Computed values

With PW91, we obtain for Ag1 Br2 H1 Mg1 (P2/m, #10) a theoretical energy band gap of 2.3 eV.
With PBE+D3, we obtain for magnesium tin nitride (MgSnN2) (R3m, #160) a Hill shear modulus of 48.66 GPa, an aggregate Young's modulus Y (VRH) of 127.1 GPa, an elastic constant C11 of 197.4 GPa, an elastic constant C12 of 80.04 GPa, an elastic constant C13 of 51.65 GPa and an elastic constant C33 of 220.5 GPa.